Within RS-DDH, KNaSe6At2 [#146] is found to have a computed band gap of 2.07 eV.
Within r²SCAN+SOC, MgCd2S3 [#71] (remark: doubtful: it includes the strain energy of another functional's geometry) is found to have a formation energy of -1.04 eV/atom.
Ca2ZnO3 [#12] was studied in rigid-ion Morse (force field) (remark: without LO-TO splitting), where its highest zone-center phonon equals 627 cm-1.
Ag2Ni3Zn [#123] was studied in PET-OMat-S (machine-learned potential), where its shear modulus (Hill average) equals 37.34 GPa, its Young's modulus (Hill average) equals 102.5 GPa, its elastic constant C11 equals 174.4 GPa, its elastic constant C12 equals 98.11 GPa, its elastic constant C13 equals 131.0 GPa and its elastic constant C33 equals 140.3 GPa.
Within DFT (PBEsol), MgHgZnSe3 [#25] is found to have a computed smallest direct gap of 0.505 eV.
MnZnP2O7 [#5] was studied in PBEsol+U, where its largest spin moment on one atom equals 4.651 μB.
Within DFT (PBEsol), NaGaI4 [#82] is found to have a bulk modulus of 5 GPa.
Within DFT (r2SCAN), WNb2 [#2] is found to have a lowest optical phonon at the zone centre (negative if imaginary) of 113.6 cm⁻¹.
CsRbThGeS4 [#10] was studied in hybrid DFT (HSE06) (remark: without LO-TO splitting), where its highest zone-center phonon equals 303 cm-1.
Within DFT (LDA), Mg3Cu2In [#123] (biaxial ε∥ = -0.75%, (001) plane) is found to have a computed band gap of 0.00 eV.
YRh2PtB [#123] was studied in PBEsol+U, where its density of states within about 0.2 eV of the Fermi level equals 0.056 states/eV per atom.
Within DFT (LDA), Ru7Al2 [#164] is found to have a density of states within about 0.2 eV of the Fermi level of 1.031 states/eV per atom, a spin polarisation near the Fermi level of -8.88 % and a largest spin moment on one atom of 0.863 μB.